DFT results

crystal & symmetry & case & observed & theory & remark & result \\
\hline
HfZrS4 & P-3m1 & Ti substituting for Zr, 1 in 9 & - & PBE+D3(BJ) & - & lattice constant a 3.611 Å; c-axis lattice parameter 11.46 Å; ⟨d⟩ from the doped site to its 6 NNs 2.450 Å; per-atom volume change ΔV/V$_0$ -0.894 % \\
ordered InSbTe$_{1.5}$Se$_{1.5}$ & - & two-dimensional (2D) nanosheet & - & LDA & doubtful: it includes the strain energy of another functional's geometry & formation energy per atom -0.2 eV per atom \\
monoclinic Hf$_2$Ta$_2$NbC$_5$ & Cm & lead replacing tantalum (site 2 of 2), 1 out of 6 & - & r2SCAN & - & electronic density of states near the Fermi level (within about 0.4 eV) 0.252 states/eV per atom \\
monoclinic SiO$_2$(100) surface & P2$_1$ & 4.4 Å thick & SiO2 (amorphous): mean surface energy 0.259 J/m² (296 K, surface in air, HF solution calorimetry) & PBEsol & - & surface energy per unit area 0.6 J/m2 \\
LiOH & - & neutral missing lithium atom in a sheet, 24-atom supercell, referenced to the pure elements & - & PBE & - & E$_{form}$ 5.0 eV \\
rhombohedral PbHgSe$_2$ & R3m & two-dimensional (2D) nanosheet, 3L & - & r²SCAN+D3(BJ) & doubtful: the gap is so narrow that the bands may be crossed or inverted & theoretical E$_g$ (direct) 0.052 eV \\
tetragonal MgScSe$_2$I & I$\bar{4}$m2 & manganese replacing scandium, 1 out of 5 & - & r2SCAN & - & M$_{tot}$ per cell 4 Bohr magnetons; maximum spin magnetic moment on a single atom 4.190 Bohr magnetons \\
orthorhombic Ta$_3$WMo$_2$(010) surface & Amm2 & 6.4 Å thick & - & PBEsol & - & electron work function 4.0 eV \\
rock-salt SrS & Fm-3m & (110) surface, 4.2 Å film & - & PBE & - & surface energy per unit area 0.7 J/m2 \\
orthorhombic CuAlH$_4$(100) surface & Cmmm & 8.8 Å thick & - & PBE+D3(BJ) & - & electron work function 4.2 eV \\
CsCl-type SrCd & - & barium replacing strontium, 1 out of 16 & - & PBEsol & - & electronic density of states near the Fermi level (within about 0.4 eV) 0.714 states/eV per atom \\
ZnCdGeSiO6 & R3 & - & - & PBE & - & V/N 11 Å³/atom \\
B27-TiB(001) surface & - & 4.5 Å thick & - & PBEsol & - & electron work function 3.9 eV \\
orthorhombic Mg$_2$Hg & Pnma & - & - & PBEsol & - & electronic density of states near the Fermi level (within about 0.4 eV) 0.329 states/eV per atom \\
monoclinic HfSnS$_2$Se$_2$ & Pm & two-dimensional (2D) nanosheet, layer count 1 & - & LAK & doubtful: it includes the strain energy of another functional's geometry & formation energy per atom -1.0 eV per atom \\
rhombohedral Ge$_4$Si$_3$ & R3m & - & - & rev-vdW-DF2 & - & theoretical largest gap near E$_F$ 0.431 eV; theoretical ε(lowest unoccupied) − ε(highest occupied) 0.431 eV \\
WC-type NbN & - & sulfur replacing nitrogen, 1 out of 18 & - & PBE & - & electronic density of states near the Fermi level (within about 0.4 eV) 0.112 states/eV per atom \\
Ni3Pd & - & (111) film, about 8 Å thick & - & r2SCAN & - & magnetization M 0.7 μB per atom \\
monoclinic ordered In$_{0.5}$Al$_{0.25}$Ga$_{0.25}$S$_{0.5}$Se$_{0.5}$ & Pm & - & - & PBE+rVV10L & doubtful: it includes the strain energy of another functional's geometry & energy relative to the composition-weighted average of InGaSSe and InAlSSe in their Pm forms -11.06 meV per atom \\
wurtzite ZnS(10$\bar{1}$0) surface & P6$_3$mc & 13.1 Å thick & ZnS (phase not stated): ionisation energy 7.6 eV & PBE & - & IP 6.0 eV \\
Au3CuSn4 & C2/m & (100) surface, 16.5 Å film & - & PBE & - & electron work function 4.5 eV \\
tetragonal AgO$_4$I(100) surface & I$\bar{4}$2m & 7.8 Å thick & - & PBEsol & - & IP 6.7 eV \\
In2GaAs3 & P3m1 & (11-20) surface, 4.3 Å film & - & PBE & - & theoretical E$_g$ (direct) 1.639 eV \\
α-SnS & Pnma & two-dimensional (2D) nanosheet, 3L & SnS (Pnma): ionisation energy 4.71 eV (single crystal, 300 K, XPS) & vdW-DF-cx & - & IP 4.4 eV \\
tetragonal ordered LaSbTe$_{0.5}$S$_{0.5}$ & P4/nmm & selenium replacing sulfur, 1 out of 4 & - & PBE & doubtful & ΔE$_{sub}$ 0.2 eV \\
orthorhombic ordered PbZr$_{0.5}$Hf$_{0.25}$Ti$_{0.25}$O$_3$ & Amm2 & - & - & SCAN & doubtful & hole effective mass (harmonic mean over directions) 0.562 mₑ \\
monoclinic ordered Sb$_2$Se$_{0.5}$S$_{0.5}$Te$_2$ & Pm & - & - & optB88-vdW & - & V/N 33 Å³/atom \\
CdI2-type HfSe$_2$ & - & - & a = 3.75 Å (hexagonal), density 7.46 g/cm³ & PBE+D3(BJ) & - & lattice constant a 3.715 Å; c-axis lattice parameter 6.078 Å; crystal density 7.689 g cm⁻³; average nearest-neighbor distance 2.666 Å; mean spacing of neighbouring layers 6.078 Å \\
orthorhombic MgSiN2 & Pna21 & (010) surface, 16.2 Å film & - & LAK & - & IP 5.7 eV \\
rhombohedral ordered Cd$_{0.5}$Hg$_{0.5}$S$_{0.5}$Te$_{0.5}$(11$\bar{2}$0) surface & R3m & 8.7 Å thick & - & PBEsol & - & surface energy per unit area 0.2 J/m2 \\
orthorhombic HfTiNbN$_3$(010) surface & Imm2 & 8.7 Å thick & - & PET-OMat-S (machine-learned potential) & - & surface energy per unit area 1.1 J/m2 \\
NiCu & - & thin (101)-oriented layer, ~8 Å thick ({111} of the parent cubic lattice), outermost Cu replaced by Ag & - & LDA & doubtful & electronic density of states near the Fermi level (within about 0.2 eV) 1.233 states/eV per atom \\